Calculated properties

* a-SiO2 (4.1 OH/nm²), reaction O-H* + Si2Cl6 → O-Si(SiCl3)Cl2* + HCl at a full inhibitor layer of (dimethylamino)trimethylsilane (bound by SiMe3(NMe2) + H* → SiC3H9* + C2H7N; 2.8 per nm²), less one molecule per cell,, in-plane cell area 1.45 nm², pressure of the gas 10 Pa: transition-state theory on ωB97M-V//r²SCAN+rVV10 (remark: not checked against measurements; one patch of a glass that a learned potential made; the slab has a lower form; with estimated vibrations) log10 of the net rate per site in s⁻¹ at 250 °C, ignoring competing reactions -7.9, log10 of the net rate per site in s⁻¹ at 400 °C, ignoring competing reactions -6.5, log10 of the net rate per site in s⁻¹ at 550 °C, ignoring competing reactions -5.5